HSE06+D3 run on C12H9NOS2 (P21/c), at 2 GPa finished: average electron effective mass = 3.62 m_0
r2SCAN run on ordered Mg₀.₄Cd₀.₄Hg₀.₂Te (Cm), +1% biaxial strain in the (001) plane finished: average electron effective mass = 0.13 m_0
r2SCAN run on Ga₂Se₃ (P6₁) finished: average electron effective mass = 0.18 m_0
PBEsol run on inverse spinel Mg₂TiO₄ (Imma), +1.5% biaxial strain in the (001) plane finished: average electron effective mass = 1.53 m_0
r2SCAN run on BeAu2SiTeSe3 (P1) finished: average electron effective mass = 0.17 m_0
PBEsol run on PbPdSe₂O₆ (C2/c), on the lattice of BaPdSe2O6 finished: average electron effective mass = 1.75 m_0
PBEsol run on ordered Li₀.₅Na₀.₅TaS₃ (Amm2) finished: average electron effective mass = 0.73 m_0
MS2 run on Ba₂AlBiO₆ (Fm-3m) (remark: doubtful: the gap is so narrow that the bands may be inverted) finished: average electron effective mass = 0.12 m_0
vdW-DF run on SrReF₆ (R-3) (remark: doubtful) finished: average electron effective mass = 3.93 m_0
r2SCAN run on TlYbBr₃ (Pm-3m) finished: average electron effective mass = 0.46 m_0
HSE06+D3 run on ordered Ga₀.₇₅Al₀.₂₅Se₀.₆₂₅S₀.₃₇₅ (P3m1), +1.5% biaxial strain in the (0001) plane finished: average electron effective mass = 0.63 m_0
r2SCAN+D3(BJ) run on In3GaSe3S (R3m), +1.2% shear strain between [11-20] and [0001] finished: average electron effective mass = 0.13 m_0
HSE06 run on TlNiScF₆ (P312) finished: average electron effective mass = 3.33 m_0
r2SCAN run on ordered Cs₂AuAs₀.₅P₀.₅ (Amm2), -2.4% uniaxial strain along [100] finished: average electron effective mass = 0.40 m_0
LAK run on Sr2AlNbO6 (Fm-3m) finished: average electron effective mass = 0.96 m_0
r2SCAN+D3(BJ) run on C₁₀H₁₄O₄Pt (P-1), -1.6% biaxial strain in the (001) plane finished: average electron effective mass = 2.38 m_0